Calculations on the Mo Σ13(320) GB (structure 2) with one C interstitial at site 2 with r2SCAN meta-GGA yield a ΔE_seg per defect of -2.61 eV and a grain boundary expansion of 0.352 Å.
With r2SCAN (VASP, on a learned potential's structure, cutoff ev: 450, mesh ang: 32), we obtain for a 2-fold supercell of the Cu Σ27(115) boundary doped interstitially with C at site 1 a ΔE_seg per defect of -0.95 eV.
With r2SCAN (our DFT code, on a learned potential's structure, mesh ang: 32), we obtain for a Σ11(113) coincidence-site-lattice boundary in copper hosting oxygen in interstitial cavity 1 (cell size ×2) a ΔE_seg per defect of -0.68 eV and a specific grain-boundary energy of -0.16 J/m^2.
With LDA (VASP, on a learned potential's structure, mesh ang: 32), we obtain for a (31-40) Ru GB with O solute in interstitial void 1 a ΔE_seg per defect of -2.10 eV.
With r2SCAN (our DFT code, on a learned potential's structure, mesh ang: 32), we obtain for a Σ5(310) grain boundary in Mo with S in hole 1 a ΔE_seg per defect of -2.78 eV and a specific grain-boundary energy of -0.97 J/m^2.
Calculations on a Σ5(310) tungsten grain boundary with carbon occupying interstitial position 1 with r2SCAN meta-GGA yield a ΔE_seg per defect of -2.83 eV, a specific grain-boundary energy of -0.46 J/m^2, a grain boundary expansion of 0.422 Å and a RA of 2.224 fΩ m².
With r2SCAN meta-GGA, we obtain for the Cu Σ9(221) GB with interstitial O (site 1) and substitutional S (small-volume site) a ΔE_seg per defect of -0.79 eV, a specific grain-boundary energy of -0.45 J/m^2, a grain boundary expansion of 1.22 Å and a RA of 1.165 fΩ m².
With r2SCAN meta-GGA, we obtain for a (10-14) grain boundary in Ru, second form, with C in hole 3 a ΔE_seg per defect of -1.26 eV and a grain boundary expansion of 0.435 Å.
With r2SCAN meta-GGA, we obtain for a Σ = 5 (310) CSL boundary in Cu containing a monovacancy at the site of small atomic volume a ΔE_seg per defect of -0.452 eV, a specific grain-boundary energy of 1.543 J/m^2, a grain boundary expansion of 0.461 Å and a RA of 0.164 fΩ m².
Calculations on a Σ5(310) molybdenum grain boundary with oxygen occupying interstitial position 3 with PET-MAD (a learned potential) yield a ΔE_seg per defect of -2.42 eV, a specific grain-boundary energy of -0.82 J/m^2 and a grain boundary expansion of 0.571 Å.
Calculations on a Σ11(113) grain boundary in Co with C in hole 1 with LDA (VASP, mesh ang: 32) yield a ΔE_seg per defect of -0.0800 eV and a specific grain-boundary energy of 0.41 J/m^2.